Calculated properties

| Formula | Space group | Method | Result |
|---|---|---|---|
| C<sub>16</sub>H<sub>12</sub>BrNO<sub>5</sub>S | P-1 | r2SCAN+rVV10 | density of states effective mass for electrons 11 m₀; 300 K effective density of conduction-band states N<sub>C</sub> 9.5e+20 cm⁻³; E<sub>CB2</sub> − E<sub>CB1</sub> 0.00 eV; valence-band hole effective mass 10 m₀; hole density-of-states effective mass 5.7 m₀; N<sub>v</sub> at 300 K 3.4e+20 cm⁻³ |
| K2ZnBr4 | P21/m | r2SCAN+rVV10 | density of states effective mass for electrons 0.39 m₀; 300 K effective density of conduction-band states N<sub>C</sub> 6.2e+18 cm⁻³; E<sub>CB2</sub> − E<sub>CB1</sub> 1.10 eV; valence-band hole effective mass 1.3 m₀; hole density-of-states effective mass 2.8 m₀; N<sub>v</sub> at 300 K 1.2e+20 cm⁻³ |
| Bi<sub>2</sub>Ge<sub>2</sub>Se<sub>5</sub> | P-3m1 | r2SCAN+rVV10 | density of states effective mass for electrons 0.24 m₀; 300 K effective density of conduction-band states N<sub>C</sub> 2.9e+18 cm⁻³; E<sub>CB2</sub> − E<sub>CB1</sub> 0.53 eV; valence-band hole effective mass 0.31 m₀; hole density-of-states effective mass 0.45 m₀; N<sub>v</sub> at 300 K 7.7e+18 cm⁻³ |
| LiOH | P4/nmm | r2SCAN+rVV10 | density of states effective mass for electrons 0.68 m₀; 300 K effective density of conduction-band states N<sub>C</sub> 1.4e+19 cm⁻³; E<sub>CB2</sub> − E<sub>CB1</sub> 2.16 eV; valence-band hole effective mass 3.3 m₀; hole density-of-states effective mass 5.1 m₀; N<sub>v</sub> at 300 K 2.9e+20 cm⁻³ |
| C<sub>13</sub>H<sub>12</sub>O<sub>3</sub> | P2<sub>1</sub> | r2SCAN+rVV10 | density of states effective mass for electrons 8.7 m₀; 300 K effective density of conduction-band states N<sub>C</sub> 6.4e+20 cm⁻³; E<sub>CB2</sub> − E<sub>CB1</sub> 0.00 eV; valence-band hole effective mass 3.3 m₀; hole density-of-states effective mass 5.6 m₀; N<sub>v</sub> at 300 K 3.3e+20 cm⁻³ |
| AgGeTeO6 | C2/c | r²SCAN | density of states effective mass for electrons 4.8 m₀; 300 K effective density of conduction-band states N<sub>C</sub> 2.6e+20 cm⁻³; separation between the lowest conduction band and the next one of the same spin 0.00 eV; valence-band hole effective mass 2.5 m₀; hole density-of-states effective mass 4.7 m₀; N<sub>v</sub> at 300 K 2.5e+20 cm⁻³ |
| ordered KFeSe<sub>0.5</sub>S<sub>1.5</sub> | P1 | r2SCAN+rVV10 | density of states effective mass for electrons 4.7 m₀; 300 K effective density of conduction-band states N<sub>C</sub> 2.6e+20 cm⁻³; separation between the lowest conduction band and the next one of the same spin 0.04 eV; energy separation to the opposite-spin conduction band minimum 0.01 eV; valence-band hole effective mass 1.3 m₀; hole density-of-states effective mass 2.0 m₀ |
| Dy<sub>2</sub>PmK<sub>3</sub>Se<sub>6</sub> | C2/m | r2SCAN+rVV10 | density of states effective mass for electrons 1.3 m₀; 300 K effective density of conduction-band states N<sub>C</sub> 3.9e+19 cm⁻³; E<sub>CB2</sub> − E<sub>CB1</sub> 0.37 eV; valence-band hole effective mass 0.70 m₀; hole density-of-states effective mass 1.3 m₀; N<sub>v</sub> at 300 K 3.9e+19 cm⁻³ |
| C<sub>6</sub>H<sub>5</sub>NO<sub>2</sub>S<sub>3</sub> | P2<sub>1</sub>/c | r2SCAN+rVV10 | density of states effective mass for electrons 7.7 m₀; 300 K effective density of conduction-band states N<sub>C</sub> 5.3e+20 cm⁻³; E<sub>CB2</sub> − E<sub>CB1</sub> 0.00 eV; valence-band hole effective mass 15 m₀; hole density-of-states effective mass 12 m₀; N<sub>v</sub> at 300 K 9.8e+20 cm⁻³ |
| OsCrSr<sub>2</sub>O<sub>6</sub> | R-3 | r2SCAN+U | density of states effective mass for electrons 4.9 m₀; 300 K effective density of conduction-band states N<sub>C</sub> 2.8e+20 cm⁻³; separation between the lowest conduction band and the next one of the same spin 0.00 eV; energy separation to the opposite-spin conduction band minimum 1.11 eV; valence-band hole effective mass 2.1 m₀; hole density-of-states effective mass 4.3 m₀ |
| UCs<sub>2</sub>Br<sub>6</sub>Cl | R-3 | r2SCAN+U | density of states effective mass for electrons 6.5 m₀; 300 K effective density of conduction-band states N<sub>C</sub> 4.1e+20 cm⁻³; separation between the lowest conduction band and the next one of the same spin 0.00 eV; energy separation to the opposite-spin conduction band minimum 0.73 eV; valence-band hole effective mass 13 m₀; hole density-of-states effective mass 8.5 m₀ |
| C<sub>13</sub>H<sub>10</sub>N<sub>4</sub>O | P-1 | r2SCAN+rVV10 | density of states effective mass for electrons 2.9 m₀; 300 K effective density of conduction-band states N<sub>C</sub> 1.2e+20 cm⁻³; E<sub>CB2</sub> − E<sub>CB1</sub> 0.13 eV; valence-band hole effective mass 16 m₀; hole density-of-states effective mass 12 m₀; N<sub>v</sub> at 300 K 1.1e+21 cm⁻³ |